Simulation summary

1. AmCe4N5 (I4/mmm): DFT (r2SCAN) formation energy -1.62 eV per atom
2. Sn2In2Ir3 (C2/m): DFT (r2SCAN) formation energy -0.16 eV per atom
3. Ba5O14P3 (P63/m): DFT (r2SCAN) formation energy -2.94 eV per atom
4. C20H15ClN2O (P-1): r²SCAN+rVV10 formation energy -0.10 eV per atom
5. C11H13FN2O5 (P-1): r²SCAN+rVV10 formation energy -0.41 eV per atom
6. Cs2PdBr4Cl2 (I4/mmm): r²SCAN+rVV10 formation energy -1.30 eV per atom
7. Cs3TbAc2Se6 (C2/m): r²SCAN+rVV10 formation energy -2.07 eV per atom
8. C14H14MnN2O5S2 (C2/c): r²SCAN+rVV10 formation energy -0.35 eV per atom